CdZn₄Te₅ (space group I4̄m2) | Stillinger-Weber (force field) | volume: 29.4 Å³/atom
SrFI (space group P6₃/mmc) | revPBE | hole mass (harmonic mean over directions): 0.818 m_e | shear modulus (Hill average): 18.10 GPa | Young's modulus (Hill average): 45.88 GPa | elastic constant C11: 70.58 GPa | elastic constant C12: 32.05 GPa